m-hafnia, magnesium-for-hafnium substitution, μ_tot(q = 0) = 0 μB, μ_tot(q = -1) = 1 μB; DFT-HSE06 (remark: one charge is never the lowest (negative U); the carrier changes its orbital on the way; one vibration describes it poorly; the host also self-traps holes; from an extrapolated curve; such barriers missed their lab check, and real ones can be far lower); Marcus capture barrier (hole capture at charge -1): 0.23 eV
diamond cubic Si (space group Fd-3m), Bi on Si's site next to a vacancy of Si, net spin 2 μB at charge +1 and 1 μB at charge 0; HISS (remark: the spin is unsure; may be a broken-symmetry spin state; other motions may carry the capture; such barriers missed their lab check, and real ones can be far lower); Marcus capture barrier (electron capture at charge +1): 2.08 eV